DFT results

At the GGA-PBEsol level, randomly placed Ta atoms on Si sites in TaSi2 in P6222 (12.2 per 100 lattice sites, or 18% of the Si sites) shows a closest Ta···Ta contact of 2.62 angstrom, a d$_{min}$(Ta–Si) of 2.52 angstrom and a closest Si···Si contact of 2.48 angstrom.